At the HSE level, Be3AsN (Pm-3m) shows a calculated minimum direct band gap of 1.89 eV and a calculated SOC-corrected band gap of 1.39 eV.

According to HSE, Sr4Mg2Sb2S3 (P-3m1) has a calculated minimum direct band gap of 2.24 eV and a calculated SOC-corrected band gap of 1.31 eV.

At the HSE level, In2Si2O5 (Ibam) shows a calculated minimum direct band gap of 2.81 eV.

At the r²SCANh level, K2CuGaS3 (C2/m) shows a calculated minimum direct band gap of 3.57 eV, a calculated SOC-corrected band gap of 3.41 eV, a crystal density of 2.73 g/cm3 and an energy above the convex hull of competing phases of 39 meV per atom.

At the HSE level, KCuO (I41/acd) shows a calculated minimum direct band gap of 3.20 eV, a crystal density of 3.29 g/cm3 and an energy above the convex hull of competing phases of 53 meV per atom. When KCuO (KAgO type, I-4m2) is measured, the density is 3.32 g/cm³ (X-ray density).

At the HSE level, KBa3Al5SiO12Te (P2) shows a calculated minimum direct band gap of 3.44 eV and a calculated SOC-corrected band gap of 3.25 eV.

According to HSE, Tm3Bi13O24 (R3) (remark: 4f levels left out) has a calculated minimum direct band gap of 3.57 eV.

At the HSE level, CaZr(PO4)2 (Pnma) shows a calculated minimum direct band gap of 6.36 eV.

According to HSE, RbRhS2 (R-3m) has a calculated minimum direct band gap of 2.38 eV and a calculated SOC-corrected band gap of 2.19 eV.

According to HSE, Ba2GaNbO6 (Fm-3m) has a calculated minimum direct band gap of 4.94 eV, a calculated SOC-corrected band gap of 4.91 eV, a crystal density of 6.81 g/cm3 and an energy above the convex hull of competing phases of 15 meV per atom.

At the HSE level, BiCdSbO6 (P312) shows a calculated minimum direct band gap of 2.49 eV and a calculated SOC-corrected band gap of 2.21 eV.

According to HSE, KBa3Hf2NbO10 (Amm2) has a calculated minimum direct band gap of 2.66 eV.

At the r²SCAN+D4 level, YAgThTe4 (P21/m) shows a calculated minimum direct band gap of 1.61 eV.

At the HSE06+D3 level, Mg5Te4Se (R3m) shows a calculated minimum direct band gap of 2.49 eV, a calculated SOC-corrected band gap of 1.32 eV, a crystal density of 5.01 g/cm3 and an energy above the convex hull of competing phases of 34 meV per atom.

According to HSE, Bi2S3 (R-3m) has a calculated minimum direct band gap of 1.14 eV and a calculated SOC-corrected band gap of 0.44 eV. In experiments on Bi2S3 (Pnma), the smallest direct gap is 1.7 eV (electrodeposited film). In experiments on Bi2S3 (orthorhombic, Pnma), the band gap is 1.3 eV.

At the HSE level, In2SeS2 (R3m) shows a calculated minimum direct band gap of 1.28 eV and a calculated SOC-corrected band gap of 1.12 eV.